crystal; space group; system; theory; remark; surface energy σ [J m-2]; expt.
Nb3Ti2N5; C2/m; (001) surface plane, 9.7 Å thick layer; DFT-PBEsol; -; 2.05; -
ZnPt2Fe; P4/mmm; (110) surface plane, 9.8 Å thick layer; hybrid DFT (HSE06); doubtful: it includes the strain energy of another functional's geometry; 1.85; -
LuPo; Fm-3m; (110) surface plane, 13.0 Å thick layer; DFT (r2SCAN); -; 0.49; -
Sn2AuPtSr; P4/nmm; (100) surface plane, 7.0 Å thick layer; DFT (r2SCAN); doubtful: the cell's symmetry or starting geometry may have kept it from a lower structure; 0.82; -
ZnNiHf2N; P4/nmm; (100) surface plane, 10.2 Å thick layer; HSE12; doubtful: it includes the strain energy of another functional's geometry; 1.66; -
low cristobalite (SiO2); -; (101) surface plane, 12.3 Å thick layer; PET-MAD-S 1.6+D3(BJ) (machine-learned potential); -; 0.77; SiO2 (amorphous): mean surface energy 0.27 J/m² (surface enthalpy)
Pd5Cu4; I4/mmm; (101) surface, 10.1 Å film; r²SCAN+SOC; doubtful: it includes the strain energy of another functional's geometry; 1.76; -
Cu6Pd5Fe; Immm; (001) surface plane, 17.2 Å thick layer; EAM (force field); -; 1.62; -
In4TaTi5; P4/mmm; (110) surface plane, 8.3 Å thick layer; PET-OMat-S (machine-learned potential); -; 1.24; -
AlMo2Ti3; P4/mmm; (101) surface plane, 12.1 Å thick layer; DFT (r2SCAN); -; 2.48; -
Hf2Se3; P21/m; (010) surface plane, 5.5 Å thick layer; PET-MAD-S 1.6 (machine-learned potential); -; 0.90; -
GaZn2Y3; P-3m1; (10-10) surface plane, 8.6 Å thick layer; SOGGA; doubtful: it includes the strain energy of another functional's geometry; 1.36; -
MnCu2In; Fm-3m; (110) surface, 8.6 Å film; PET-OMat-S (machine-learned potential); -; 1.08; -
CuBaSi; P-6m2; (11-20) surface plane, 6.2 Å thick layer; hybrid DFT (HSE06); doubtful: it includes the strain energy of another functional's geometry; 0.71; -
AlBa3N3; P63/m; (11-20) surface plane, 8.0 Å thick layer; HISS; doubtful: it includes the strain energy of another functional's geometry; 0.93; -
LuKO2; R-3m; (11-20) surface plane, 6.7 Å thick layer; DFT (r2SCAN); -; 1.23; -
NbGe2; P6422; (0001) surface plane, 6.8 Å thick layer; HSE12; doubtful: it includes the strain energy of another functional's geometry; 2.17; -
Ni2Si; P4/nmm; (100) surface plane, 11.9 Å thick layer; DFT (LDA); doubtful: it includes the strain energy of another functional's geometry; 2.24; -
LaBS3; P21/m; (100) surface plane, 15.1 Å thick layer; DFT (r2SCAN); -; 0.26; -
GaPd2Sr2; Fdd2; (100) surface plane, 5.1 Å thick layer; SG4; doubtful: it includes the strain energy of another functional's geometry; 0.96; -
Ca2N2S; C2/c; (010) surface plane, 7.7 Å thick layer; DFT (LDA); doubtful: it includes the strain energy of another functional's geometry; 0.83; -
ReCsF6; R-3; (11-20) surface plane, 4.0 Å thick layer; DFT (r2SCAN); -; 0.07; -
KInS; Cmcm; (001) surface, 12.0 Å film; DFT-PBEsol; -; 0.22; -
Na2FrP; Pmmn; (100) surface plane, 9.9 Å thick layer; PET-MAD-S 1.6 (machine-learned potential); -; 0.36; -